DFT results

derived from AMSET without the carriers' screening of phonons (r2SCAN's bands fitted to HSE06's, with spin-orbit coupling), and from the phonons' Boltzmann equation (r2SCAN+rVV10) predicts that AgCuSiTe₃ (Cc, monoclinic) (temperature: 300) has a maximum p-type thermoelectric figure of merit at 600 K (κL scaled from 300 K) of 0.99.

derived from AMSET without the carriers' screening of phonons (r2SCAN's bands fitted to HSE06's, with spin-orbit coupling), and from the phonons' Boltzmann equation (r2SCAN+rVV10) gives BiSbTe₃ (R3m, rhombohedral) (temperature: 300) a maximum p-type thermoelectric figure of merit at 600 K (κL scaled from 300 K) of 0.77.